Computed values

Compound	Case	Functional	Remark	Result
otherwise Cl-covered Si(001)-2×1	reaction Ge2H6(g) → Ge2H5* + H* (dissociative adsorption) at the two atoms of one dimer (bare Si and bare Si), 2.36 nm² cell	transition-state theory on r2SCAN+rVV10	this method missed its lab check on barriers	log10 of the rate constant of crossing the barrier in s⁻¹ (from the adsorbed state, 1000 °C) 11.7
α-cristobalite SiO2(101) with 4.9 single silanols per nm²	reaction O-GaMe2* + H2O + H2O → O-GaMe(OH)* + CH4 + H2O (co-reactant's ligand exchange; following O-H* + GaMe3 → O-GaMe2* + CH4; the grafted Ga is bonded to one O and one OH of the surface), 1.63 nm² cell	transition-state theory on ωB97M-V//r2SCAN+rVV10 with a CCSD(T) cluster correction	r2SCAN+rVV10 missed its lab check on barriers	log10 of the rate constant of crossing the barrier in s⁻¹ (from the adsorbed state, 100 °C) -4.5; log10 of the rate constant of crossing the barrier in s⁻¹ (from the adsorbed state, 200 °C) -0.9; log10 of the rate constant of crossing the barrier in s⁻¹ (from the adsorbed state, 300 °C) 1.5; log10 of the rate constant of crossing the barrier in s⁻¹ (from the adsorbed state, 400 °C) 3.1
otherwise H-covered Si0.5Ge0.5(001)-2×1	reaction Si2H6(g) → SiH3* + SiH3* (dissociative adsorption) at the two atoms of one dimer (bare Si and bare Si), 2.46 nm² cell	transition-state theory on r2SCAN+rVV10	this method missed its lab check on barriers; one random arrangement of the alloy	log10 of the rate constant of crossing the barrier in s⁻¹ (from the adsorbed state, 800 °C) 10.0; log10 of the rate constant of crossing the barrier in s⁻¹ (from the adsorbed state, 1000 °C) 10.3
otherwise H-covered Ge(110)	reaction P(SiH3)3(g) → P(SiH3)2* + SiH3* (dissociative adsorption) at two bonded surface atoms (bare Ge and bare Ge), 1.36 nm² cell	transition-state theory on r2SCAN+rVV10	this method missed its lab check on barriers	log10 of the rate constant of crossing the barrier in s⁻¹ (from the adsorbed state, 300 °C) 9.6; log10 of the rate constant of crossing the barrier in s⁻¹ (from the adsorbed state, 400 °C) 10.0; log10 of the rate constant of crossing the barrier in s⁻¹ (from the adsorbed state, 500 °C) 10.3
otherwise uncovered Si(001)-2×1 surface, one P atom buried just below the reacting site	reaction SiH2Cl* → SiHCl* + H* (decomposition of an adsorbed fragment; the group's H moves to a surface Si atom that is three or more bonds from its site, and its Si atom bonds to a surface Si atom that is two bonds from its site) at the two atoms of one dimer (Si-SiH2Cl and Si-Cl), cell cross-section 2.36 nm² parallel to the surface	transition-state theory on HSE06-D3(BJ)//r2SCAN+rVV10	r2SCAN+rVV10 missed its lab check on barriers; a bare dimer is flat rather than buckled in some state; a spin crossing wasn't calculated; its electronic state is in doubt	log10 of the rate constant of crossing the barrier in s⁻¹ (400 °C) 6.3; log10 of the rate constant of crossing the barrier in s⁻¹ (600 °C) 7.8; log10 of the rate constant of crossing the barrier in s⁻¹ (800 °C) 8.8; log10 of the rate constant of crossing the barrier in s⁻¹ (1000 °C) 9.4